## ZnCdSe2 (R3m)
Stillinger-Weber (force field) results
K0: 60 GPa